Calculated properties

PBEsol run on Au1 Ru1 Ti2 [P4/mmm], Ta on the Ti site, 1 out of 16 finished: substitution energy = 0.7 eV
r2SCAN run on C2 Hf2 N3 Ti3 [R-3m], W on the Hf site, 1 out of 8 (remark: doubtful) finished: substitution energy = 2.8 eV